r²SCAN+U predicts that Ba2CrWO6 [I4/mmm] has a shear modulus of 69.7 GPa, an elastic modulus (E) of 177 GPa, a Poisson's ratio ν of 0.27, a mass per unit volume of 7.29 g/cm3, a bulk modulus of elasticity of 120 GPa and an A^U of 0.51.